Simulation summary

C5H8NO3PS (space group P21/c, No. 14), at 4.5 GPa by r2SCAN+D4 (remark: doubtful) → effective mass of electrons 5.70 mₑ
Cs2ScI5 (space group P4/mmm, No. 123), +1.5% uniaxial strain along [001], other dimensions held by optB86b-vdW (remark: doubtful) → effective mass of electrons 3.20 mₑ
SrGeH6 (space group R-3m, No. 166) by DFT (PBEsol) (remark: doubtful: the gap is so narrow that the bands may be inverted) → effective mass of electrons 0.26 mₑ
Ca4MgCdP2As2 (space group Cm) by r2SCAN meta-GGA → effective mass of electrons 0.39 mₑ
HgZnSSe (space group P63mc, No. 186) by SCAN → effective mass of electrons 0.06 mₑ
CaO (space group P63/mmc, No. 194) by MS0 → effective mass of electrons 0.86 mₑ; vs expt.: CaO (phase not stated): electron mass 0.68 m_e (700 to 800 K, polaron, Hall mobility)
Be3Hg2Zn3S8 (space group P3m1, No. 156) by DFT (PBEsol) → effective mass of electrons 0.20 mₑ
Cu2NbVO6 (space group R3, No. 146), -4.5% uniaxial strain along [0001], other dimensions held by DFT (PBEsol) (remark: doubtful) → effective mass of electrons 1.78 mₑ
dolomite CaMgC2O6 (space group R-3, No. 148), +1.6% uniaxial strain along [11-20] by optB88-vdW → effective mass of electrons 2.11 mₑ
C6H6S6 (space group P21/c), +2.4% uniaxial strain along [010] by DFT-LDA → effective mass of electrons 1.66 mₑ
Pb3SnHf2O9 (space group P4/mmm, No. 123), at 1.5 GPa by r2SCAN meta-GGA (remark: doubtful) → effective mass of electrons 0.30 mₑ
C8H8Br4 (space group P21/c, No. 14), +2.25% biaxial strain in the (001) plane, other dimensions held by HSE06+D3 → effective mass of electrons 2.66 mₑ
PbCdSeTe (space group P3m1, No. 156) by DFT (PBEsol) → effective mass of electrons 0.33 mₑ
CaPb2Te2Se (space group Immm, No. 71) by DFT (PBEsol) → effective mass of electrons 0.18 mₑ
Mg2TaN3 (space group Cmce, No. 64) by DFT (PBEsol) → effective mass of electrons 0.37 mₑ
KNaSe (space group P4/nmm, No. 129) by HLE17 → effective mass of electrons 0.33 mₑ
Pb3Ti2SnO9 (space group Cm, No. 8), -1.5% uniaxial strain along [001] by DFT (PBEsol) → effective mass of electrons 1.28 mₑ
ZnIn4P4Se (space group R3m, No. 160) by DFT (PBEsol) → effective mass of electrons 0.05 mₑ
SrCdSSe (space group R3m) by r2SCAN meta-GGA → effective mass of electrons 0.19 mₑ
C8H18N2Te4 (space group C2/m, No. 12), at 0.5 GPa by HSE06+D3(BJ) → effective mass of electrons 1.21 mₑ
HfSi3O8 (space group C2/m, No. 12) by DFT (PBEsol) → effective mass of electrons 0.85 mₑ
Si5H10N2Te2 (space group C2/c), at 6 GPa by r2SCAN+rVV10 → effective mass of electrons 0.87 mₑ
MoSeTe, 2D sheet by DFT (PBEsol) (remark: doubtful) → effective mass of electrons 0.59 mₑ
CdGa4P4Se (space group Cm, No. 8) by HSE06 hybrid DFT → effective mass of electrons 0.14 mₑ